Calculated properties

We ran PET-OMAD-S+D3(BJ) (machine-learned potential) on α-Bi2Se3 and found that its lowest ω_opt(Γ) (< 0 if imaginary) is 46.20 1/cm. When alpha-NaS (space group #189) (at a pressure of 1 GPa) is calculated with PBE (remark: doubtful), the lowest ω_opt(Γ) (< 0 if imaginary) is 67.05 1/cm. When TiSn3O8 (space group #121) is calculated with PBEsol, the lowest ω_opt(Γ) (< 0 if imaginary) is -104.9 1/cm and the average high-frequency dielectric constant is 5.720. When In2TeN (space group R-3m) is calculated with SevenNet-0 (machine-learned potential), the lowest ω_opt(Γ) (< 0 if imaginary) is -132.8 1/cm.